Computed values

| compound | symmetry | system | functional | remark | result |
|---|---|---|---|---|---|
| one copper atom incorporated on the silicon sublattice of NiSi at 3.3 Å below the Ni/Si-terminated (010) face | - | axes b < a < c | rev-vdW-DF2 | - | height of the copper atom over the uppermost atoms of the pristine surface -3.25 angstrom; Cu displacement from the ideal lattice site 0.08 angstrom; Cu–Ni nearest-neighbour distance 2.41 angstrom; Cu–Si nearest-neighbour distance 2.51 angstrom; Cu Bader charge 0.03 e; max. host atom displacement 0.21 angstrom |
| gaseous Ti(NH2)(NMe2) | - | name: amido(dimethylamido)titanium | PBE0-D3(BJ)//ωB97X-D3(BJ) | not checked against measurements; a structure keeps a stray imaginary mode | vertical ionisation energy (VIE) 6.09 eV; first adiabatic ionization energy 6.01 eV; vertical electron affinity (VEA) 0.20 eV; EA (adiabatic) 0.27 eV |
| an isolated pair of neutral Mn and Ta atoms | - | lowest electronic state found, classical scattering by the repulsive part of the potential, Ta striking Mn at rest, by laboratory energy | scalar-relativistic r2SCAN | not checked against measurements | nuclear stopping cross section at 429 eV 579 eV Å²; nuclear stopping cross section at 1288 eV 1170 eV Å²; nuclear stopping cross section at 4294 eV 2310 eV Å²; nuclear stopping cross section at 12881 eV 3830 eV Å² |
| amorphous SiO2 with 4.1 OH per 100 Å² of surface | - | reaction O-H* + MoCl5 → O-MoCl4* + HCl at a full inhibitor layer of (3-aminopropyl)triethoxysilane (bound by APTES + H* → SiC7H18NO2* + C2H6O; 1.4 per nm²), less one molecule per cell,, 1.45 nm² cell | optB88-vdW//r2SCAN+rVV10 | not checked against measurements; one patch of a glass that a learned potential made; the separated products may be too high; the slab has a lower form | E(separated products) − E(separated reactants) -0.54 eV |
| the aqueous cleavage of the Sn-O bond of Sn(OH)3-OGa(OH)2(H2O) (a cluster model of an oxide of In, Ga, Zn or Sn, such as IGZO or ITO) by HF2⁻ | - | 3 further explicit waters, etchant at 1 mol/L, an alternative to the lowest path found, a path on which the metal first binds the new group | LC-ωPBE-D3(BJ)/SMD//B3LYP-D4 | this method missed its lab check; the metal has fewer neighbors than in many solids, so may react far more easily than its film; the metal may hold too few waters; ωB97M-V's barriers on metals are below measured ones; forms with a further bridge, which can be much lower, were left out | free energy of activation ΔG_act (25 °C, max. rise from reactants or any prior minimum) 54.8 kJ/mol |
| gallium arsenide | F-43m | As recoil, bonded to 4 Ga, 144-atom cell at 0 K, kicked about 3° off [111], 68° from pointing at a bonded neighbour, on a line that passes 2.1 Å from the Ga atom 4.2 Å ahead, one trajectory after a recoil of 11.9 eV | r2SCAN molecular dynamics | - | t(E_pot,max) 170.1 fs; PKA displacement at the potential energy maximum 3.91 angstrom; d_min(As–As) reached in the cell 2.34 angstrom; minimum As–Ga distance reached in the cell 2.22 angstrom; d_min(Ga–Ga) reached in the cell 2.43 angstrom |
| gas-phase dissociative electron attachment e⁻ + tBuF → tBu⁻ + F | - | parent molecule: tert-butyl fluoride | PBE0-D3(BJ)//ωB97X-D3(BJ) | not checked against measurements | thermochemical threshold at 0 K 4.99 eV |
| reaction Al(CH3CH(CH2)CH3)3* → Al(CH3CH(CH2)CH3)2* + CH3CH(CH2)CH3* on Al-terminated RuAl(100) | - | - | harmonic transition-state theory on RPBE//rev-vdW-DF2 | the reactant is unbound in this method, so this means little | log10 k_fwd (s⁻¹) at 200 °C 11.6; log10 k_fwd (s⁻¹) at 300 °C 12.0; log10 k_fwd (s⁻¹) at 400 °C 12.3 |
| the reaction SiBr* → Br* + Si* on Si-terminated tetragonal WSi2(112) | - | - | rev-vdW-DF2 | not checked against measurements | Δ_rE for separately adsorbed species -0.56 eV |
| gas-phase reaction ZrCp2(OMe)2 → ZrCp2(OMe) + OMe | - | - | r2SCAN-D4//PBE0-D3(BJ) | not checked against measurements | DH_298 (bond dissociation enthalpy) 372.6 kJ/mol |
| amorphous InGaZnO4 with a low mass density of 5.53 g cm⁻³ | - | In atom (bonded to 5 O; 3.66 Å from the defect) at interstitial H (charge -1; as a hydroxyl; nearest metals In at 2.6 Å, Ga at 2.6 Å, Ga at 3.1 Å, In at 3.3 Å and Ga at 3.4 Å) | r2SCAN meta-GGA | not checked against measurements; a learned potential made the glass; metals trap two of the electrons, and in HSE06 such forms are almost never as stable as charge +1; without the cell's charged background, about 0.2 eV higher per unit of positive charge; with the core hole its sign may differ | initial-state In 1s binding energy relative to the average for indium in the defect-free film 0.22 eV; change in the atom's initial-state In 1s binding energy on introducing the defect 0.17 eV |
| gas-phase dissociation InH2(NHMe) → InH(NHMe) + H | - | - | B2GP-PLYP-D3(BJ)//ωB97X-D3(BJ) | not checked against measurements | 0 K bond dissociation energy 2.97 eV |
| otherwise H-saturated Si(001)(2×1) | - | reaction SiH3Cl(g) → SiH2Cl* + H* (dissociative adsorption) at the two atoms of one dimer (bare Ge and bare Ge), 2.36 nm² cell | transition-state theory on r2SCAN+rVV10 | this method missed its lab check on barriers | log10 of the rate constant in s⁻¹ from the adsorbed state at 800 °C 10.7; log10 of the rate constant in s⁻¹ from the adsorbed state at 1000 °C 10.9 |
| F-terminated Si(111) with one F per top-layer Si atom | - | etch step (*Si)3SiF + H2O(g) + H2O(g) → (*Si)3Si(OH) + HF(g) + H2O(g) (H2O replacing F, with a second H2O as the proton's relay), 1.15 nm² cell | transition-state theory on rev-vdW-DF2//r2SCAN+rVV10 | r2SCAN+rVV10 missed its lab check on barriers; the products lie above the transition state | log10 of the rate constant (s⁻¹) from the adsorbed state at 25 °C 8.5; log10 of the rate constant (s⁻¹) from the adsorbed state at 250 °C 10.4; log10 of the rate constant (s⁻¹) from the adsorbed state at 600 °C 11.4 |
| pre-reactive complex for the oxidative addition reaction Ni(PF3)3 + SiH2Cl2 → NiH(SiHCl2)(PF3)3 in the gas phase | - | singlet | ωB97M-V//ωB97X-D3(BJ) (ωB97X-V for some structures) | not checked against measurements | H − H(separated reactants) at 298 K -45.3 kJ/mol |
| gas-phase reaction SiH3I → SiH2I + H | - | - | a collision-limit estimate on PBE0-D3(BJ) | not checked against measurements | log₁₀ of the upper-bound high-pressure-limit rate coefficient in s⁻¹ at 200 °C -22.0; log₁₀ of the upper-bound high-pressure-limit rate coefficient in s⁻¹ at 300 °C -15.1; log₁₀ of the upper-bound high-pressure-limit rate coefficient in s⁻¹ at 400 °C -10.3 |
| amorphous indium gallium zinc oxide with an atomic ratio of In:Ga:Zn = 4:2:3 | - | Zn atom (bonded to 5 O; 3.89 Å from the defect) at an O vacancy holding two H (charge 0; as two H on metals; the missing O was bonded to 3 In; nearest metals In at 2.0 Å, In at 2.2 Å, In at 2.3 Å, Ga at 3.0 Å and Zn at 3.1 Å) | r2SCAN meta-GGA | not checked against measurements; a learned potential made the glass; with the core hole its sign may differ | initial-state Zn 1s binding energy relative to the average for zinc in the defect-free film -0.15 eV; change in the atom's initial-state Zn 1s binding energy on introducing the defect -0.16 eV |
| cyclo[C(CH2CH3)CH2CH2CH2CH2] adsorbed on δ-phase Ni2Si(100) with Ni termination (axes b < a < c) | - | - | RPBE//rev-vdW-DF2 | the same calculation in rev-vdW-DF2 missed its lab check | formation energy relative to CH4(g) and H2(g) 6.84 eV |
| amorphous Si2N2O with 1.7 NH2, 3.4 OH and 3.4 NH per nm² | - | etch step (*NH)2(*O)SiF + HCl(g) → (*NH)(*O)SiClF + *NH2 (HCl breaking the Si-N back bond), at the Si that starts bonded to F at 1.59, O at 1.64, N at 1.69 and N at 1.71 Å, whose 1.71 Å bond breaks, 1.18 nm² cell | r2SCAN+rVV10 | its edge-sharing tetrahedra may be unusually reactive; one patch of a glass that a learned potential made; one site of one small amorphous model; the surface is metastable, as it has a lower form | calculated electronic band gap of the product-adsorbed thin slab, with surface states included 4.45 eV |
| freestanding (111)-oriented HfO2 thin film 5 cation layers thick, cut from the ferroelectric orthorhombic Pca2_1 phase | - | polar axis c, with 1 × (O replaced by 2 F) on each face per 45 Å² cell | PBEsol on r2SCAN+rVV10 geometries | not checked against measurements; includes the effect of the field from its faces' net charge | surface excess energy per unit area, averaged over the top and bottom surfaces and referenced to the crystal and free HF and H2O at 0 K 0.640 J m-2; ΔE vs. bulk m-phase (P21/c) and free HF and H2O at 0 K 239.5 meV per cation; formation energy of the F-substituted slab from the clean slab and HF with loss of H2O, per O replaced by 2 F (negative if favourable) -2.192 eV |
| F⁻-induced Ge–O bond scission in the GeO2 model cluster GeF3-OGe(OH)3 in water | - | 3 further explicit waters, etchant at 1 mol/L, associative path | PBE0-D3(BJ)/SMD//B3LYP-D4 | this method missed its lab check; no saddle was found, so a constrained structure stands in for it; in ωB97M-V/SMD it lies below a neighboring minimum, so is no barrier from that side | ΔG of TS1 for Ge-F bond formation at 25 °C with respect to the separate reactants 9.7 kJ/mol |
| Si substituting for Al at the Σ3 (112)[1-10] symmetric tilt grain boundary in L1_2 Al3Sc | - | one solute atom per 1.64 nm² | GGA-PBEsol | not checked against measurements; the cut leaves faces that lie above the crystal's plain ones | free-surface minus interface segregation energy per solute atom (Rice-Wang, negative = embrittling), with the most stable site on either fracture surface -0.19 eV |
| tellurium–lanthanum neutral-atom pair in isolation | - | lowest electronic state found, relative to the separate atoms | scalar-relativistic Hartree-Fock | not checked against measurements | interaction energy at a separation of 1.4 Å 81.63 eV; interaction energy at a separation of 1.5 Å 58.07 eV; interaction energy at a separation of 1.6 Å 41.39 eV; interaction energy at a separation of 1.8 Å 20.16 eV; interaction energy at a separation of 2 Å 8.358 eV; interaction energy at a separation of 2.2 Å 2.100 eV |
| gas-phase dissociation Mo(O)EtCl → MoEtCl + O | - | - | CCSD(T)//ωB97X-D3(BJ) | not checked against measurements; some of this molecule's thresholds have a large triples correction; a ground state's spin is unsure | 0 K bond dissociation energy 6.50 eV |
| the gas-phase ion-pair formation e⁻ + Zr(O)H → ZrO⁺ + H⁻ + e⁻ | - | - | r2SCAN-D4//ωB97X-D3(BJ) | not checked against measurements | thermochemical threshold at 0 K 8.90 eV |
| the gas-phase reaction Hf(NHiPr)(NMe2)3 → HfH(NMe2)3 + HN=CMe2 | - | - | CCSD(T)//PBE0-D3(BJ) | not checked against measurements; the saddle lies below the separated products | ΔH‡_298K for a single step 149.5 kJ/mol |
| Cu2O | Pn-3m | Ni on Cu's site, with the pure elements as reservoirs | rev-vdW-DF2 with HSE06 band edges | not checked against measurements | formation energy with the Fermi level at midgap 0.52 eV; lowest-formation-energy charge state at midgap 0.00 e |
| polar orthorhombic (Pca21) Hf0.5Zr0.5O2 with Mg on 3.12% of the cation sites and compensating vacancies on 1.56% of the O sites | - | (111) film at -2% biaxial strain, one quasi-random Zr16Hf15MgO63 cell, single domain, axis 1 the long one and 3 along the polarization as counted from fluorite | r2SCAN+rVV10 | - | e33^clamped-ion 0.60 C/m²; e33, ionic part -2.40 C/m²; clamped-ion elastic constant C33 454 GPa |
| bulk SnO2 (P42/mnm) in which Mo substitutes for 6.25 mol% of the Sn (dopant density 1.7×10²¹ cm⁻³) | - | periodic array of neutral dopants, at the undoped r2SCAN lattice, no spin-orbit coupling | r2SCAN meta-GGA | not checked against measurements; dopant states pin the Fermi level, so the carrier count is an estimate | mean energy of the second-lowest majority-spin Mo d level in the conduction band (above the valence band edge) 2.89 eV; bottom of the second-lowest majority-spin Mo d level in the conduction band (above the valence band edge) 2.87 eV; top of the second-lowest majority-spin Mo d level in the conduction band (above the valence band edge) 2.94 eV; filling of the second-lowest majority-spin Mo d level in the conduction band 0.0 %; share on Mo of the second-lowest majority-spin Mo d level in the conduction band 76 % |
| clean Cu(111) single-crystal surface | - | ordered monolayer of the amine C10H6F17N (R-NH2 → RNH2*, R = 1H,1H,2H,2H-perfluorodecyl), 3.64 molecules per nm², 2 per cell | rev-vdW-DF2 | this kind of calculation missed its lab check | monolayer height, measured from the uncoated surface's highest atom to the molecules' highest atom with H omitted 14.4 angstrom |
| Al1 Pt1 | P213 | freestanding 1.71-nm-thick (100)-oriented thin film, 14 atomic layers, both faces Al/Pt-terminated and cut 0.92 Å above the next Al/Pt layer | r2SCAN meta-GGA | - | Fermi-level DOS per atom 0.155 states/(eV atom) |
| Al2O3(0001) (α phase, clean surface) | - | surface Al atom (bonded to 3 O, and to F of the adsorbate; 0.5 Å above the adsorbate-free surface's top heavy atom) beside reacted MoF6 (split into F4Mo (on Al and O) and 2 × F (on Al)), coverage 0.73 per nm² | r2SCAN ΔSCF on r2SCAN+rVV10 geometries | its lab check passed, but had no case like this; other products may be lower | Al 2p3/2 chemical shift referenced to the substrate's own Al 2p3/2 line -0.25 eV; Al 2p3/2 CLS in the initial-state approximation, relative to the substrate peak -0.79 eV; final-state contribution to the Al 2p3/2 core-level shift relative to the substrate peak 0.54 eV |